Computed values

Sc2AsSb (R-3m), ε_biax = -0.75% in the (10-10) plane by hybrid DFT (HSE06) => density of states within about 0.2 eV of the Fermi energy 0.117 states/eV per atom
MnAu4CuGa2 (P4/mmm) by rMS-RPBEl (remark: not the ground state) => density of states within about 0.2 eV of the Fermi energy 0.300 states/eV per atom, spin polarization near the Fermi level -3.59 %, highest spin magnetic moment among all atomic sites 3.968 μ_B
1T-SiTe2 (P-3m1), ε_[11-20] = -3%, uniaxial by rVV10 => density of states within about 0.2 eV of the Fermi energy 0.511 states/eV per atom, mean Fermi velocity ⟨vF⟩ 5.172 10⁵ m/s, strain-induced change in total energy 3.970 meV atom⁻¹, uniaxial tensile stress (negative in compression) -1.514 GPa
PtPd2NiGe4 (Pm) by SOGGA11 => density of states within about 0.2 eV of the Fermi energy 0.306 states/eV per atom
Ca3Y (P4/mmm) by TPSS => density of states within about 0.2 eV of the Fermi energy 1.843 states/eV per atom, mean Fermi velocity ⟨vF⟩ 1.831 10⁵ m/s
Rh4NiCu (P3m1) by PBEsol+SOC => density of states within about 0.2 eV of the Fermi energy 1.507 states/eV per atom, highest spin magnetic moment among all atomic sites 0.725 μ_B, largest magnitude of the atomic orbital moment μL 0.059 μ_B
HfTi3C2N2 (Pmmm), ε_biax = -0.5% in the (001) plane by DFT (PBEsol) => density of states within about 0.2 eV of the Fermi energy 0.276 states/eV per atom, strain-induced change in total energy 0.993 meV atom⁻¹, mean in-plane normal stress in the tension-positive convention -3.098 GPa
Mg7Pb (P-6m2) by SCAN => density of states within about 0.2 eV of the Fermi energy 0.432 states/eV per atom
MnAgIn2Te4 (I-42m), -3% biaxial strain in the (001) plane by DFT-LDA => density of states within about 0.2 eV of the Fermi energy 0.360 states/eV per atom, spin polarization near the Fermi level -75.59 %, highest spin magnetic moment among all atomic sites 4.250 μ_B
Ti4FeZn (P4/mmm) by hybrid DFT (HSE06) => density of states within about 0.2 eV of the Fermi energy 0.468 states/eV per atom
Ta4SnC2As (P-6m2) by AM05 => density of states within about 0.2 eV of the Fermi energy 0.397 states/eV per atom
Ni8Ge (I4/mmm) by MS1 => density of states within about 0.2 eV of the Fermi energy 0.805 states/eV per atom, spin polarization near the Fermi level -51.01 %, highest spin magnetic moment among all atomic sites 0.613 μ_B
UCo4Sn (F-43m), ε_[111] = +0.5%, uniaxial by WC => density of states within about 0.2 eV of the Fermi energy 1.255 states/eV per atom
La2Ni2SnSiAs2 (P4mm), +0.5% biaxial strain in the (001) plane by DFT-LDA => density of states within about 0.2 eV of the Fermi energy 0.620 states/eV per atom
Pt3Ir2Co5 (P3m1), ε_biax = +1.5% in the (0001) plane by DFT (PBEsol) => density of states within about 0.2 eV of the Fermi energy 1.224 states/eV per atom, spin polarization near the Fermi level -20.93 %, highest spin magnetic moment among all atomic sites 1.915 μ_B, mean in-plane normal stress in the tension-positive convention 7.525 GPa
Ta2CuCo3Ni2 (Cmmm) by DFT (PBEsol) => density of states within about 0.2 eV of the Fermi energy 0.359 states/eV per atom, isotropic shear modulus μ (Hill approximation) 120.2 GPa, modulus of elasticity (Hill average) 310.5 GPa, ν (Hill average) 0.291, polycrystalline P-wave velocity 5.695 km/s, isotropic aggregate VS 3.091 km/s
Zr2CrWN4 (C2/m) by DFT (r2SCAN) => density of states within about 0.2 eV of the Fermi energy 0.190 states/eV per atom, spin polarization near the Fermi level -13.48 %, highest spin magnetic moment among all atomic sites 2.713 μ_B
TiPd3 (Pmmn) by SOGGA (remark: doubtful: the average over energy may be far from the value at the Fermi level itself, and can even change the other way) => density of states within about 0.2 eV of the Fermi energy 0.485 states/eV per atom
In6Al2O (Fm-3m) by hybrid DFT (HSE06) => density of states within about 0.2 eV of the Fermi energy 0.368 states/eV per atom
TaSiC2 (R3m) by SCAN => density of states within about 0.2 eV of the Fermi energy 0.381 states/eV per atom, mean Fermi velocity ⟨vF⟩ 4.271 10⁵ m/s
BiTeSe3 (P21/m), P = 1.5 GPa by hybrid DFT (HSE06) => density of states within about 0.2 eV of the Fermi energy 0.239 states/eV per atom
Sb2Te3 (R-3m) by r²SCAN+D4 => density of states within about 0.2 eV of the Fermi energy 0.274 states/eV per atom
NbMo2S3Se3 (P3m1) by r²SCAN+rVV10 => density of states within about 0.2 eV of the Fermi energy 0.303 states/eV per atom
Zr2WGe2 (P4/mbm) by DFT (PBEsol) => density of states within about 0.2 eV of the Fermi energy 0.298 states/eV per atom
ZnCd2S2Se (I4mm) by PBEsol+D3(BJ) => density of states within about 0.2 eV of the Fermi energy 0.171 states/eV per atom
Bi2RuTiO6 (C2/m), P = 12 GPa by DFT (PBEsol) => density of states within about 0.2 eV of the Fermi energy 0.360 states/eV per atom
W2Ru7Co (P3m1), shear strain of +6.75% between the [1-100] and [0001] directions by hybrid DFT (HSE06) (remark: doubtful: the cells may be in different spin or electronic states, so their differences needn't come from the stated change) => density of states within about 0.2 eV of the Fermi energy 0.662 states/eV per atom, spin polarization near the Fermi level -5.22 %, highest spin magnetic moment among all atomic sites 2.086 μ_B
NaInAs (C2/m), under biaxial strain of +1% in the (001) plane, other dimensions fixed by TM => density of states within about 0.2 eV of the Fermi energy 0.077 states/eV per atom
Cu3Ag (Pmmn), in the Cu3In lattice by DFT (PBEsol) => density of states within about 0.2 eV of the Fermi energy 0.340 states/eV per atom
Fe9Ge (C2/m), ε_[001] = +2.4%, uniaxial by DFT (r2SCAN) => density of states within about 0.2 eV of the Fermi energy 0.406 states/eV per atom, spin polarization near the Fermi level -13.21 %, highest spin magnetic moment among all atomic sites 2.601 μ_B
Sc3InO (Pm-3m), +1.5% [111] uniaxial strain, lateral dimensions fixed by LAK => density of states within about 0.2 eV of the Fermi energy 0.751 states/eV per atom, strain-induced change in total energy 1.627 meV atom⁻¹, uniaxial tensile stress (negative in compression) 2.904 GPa
VRuPd2 (P4/mmm), on the lattice of VRuCo2 by TM => density of states within about 0.2 eV of the Fermi energy 0.688 states/eV per atom, mean Fermi velocity ⟨vF⟩ 3.742 10⁵ m/s